Calculated properties

MoCr3Nb2 (No. 166), +1% isotropic strain within the (0001) plane
functional: DFT (PBEsol)
density of states within about 0.2 eV of the Fermi level: 1.243 states/eV per atom
energy relative to the unstrained cell: 2.432 meV/atom
mean in-plane stress, positive in tension: 2.574 GPa

CoRh2Mo3 (No. 187), at 4 GPa
functional: DFT-LDA
density of states within about 0.2 eV of the Fermi level: 0.993 states/eV per atom
spin polarisation near the Fermi level: -5.47 %
largest spin moment on one atom: 0.357 μB